Calculated properties

At the PBEsol on HSE06 geometries level, a pair made of N on a lattice site and Sn on a lattice site in elemental silicon (charge 0, spin 1/2, about C3v symmetry, nucleus: Si with 1 N at 1.87 Å and 3 Si at 2.36 to 2.43 Å, 3.61 Å from the atom with the most spin, mean of 3 alike) (remark: the isotropic part lacks core polarization) shows a ²⁹Si isotropic hf coupling (A_xx + A_yy + A_zz)/3 of 2.28 MHz and an anisotropic ²⁹Si hyperfine constant b (A∥ = a + 2b) of -2.04 MHz. At the r2SCAN level, an O atom (bonded to 2 In, 1 Ga and 1 Zn; 2.45 Å from the defect) at an O vacancy holding one H (charge -1; as H on metal; the missing O was bonded to 2 In, 1 Ga and 1 Zn; nearest metals In at 2.1 Å, Ga at 2.1 Å, Zn at 2.2 Å, In at 2.3 Å and Zn at 3.3 Å) in InGaZnO4 in the amorphous phase (remark: such values missed their lab check; a learned potential made the glass; it may ionize in a larger cell; metals trap two of the electrons, and in HSE06 such forms are almost never as stable as charge +1) shows a NQCC C_Q for ¹⁷O of 2.31 MHz and an EFG asymmetry parameter η of 0.42.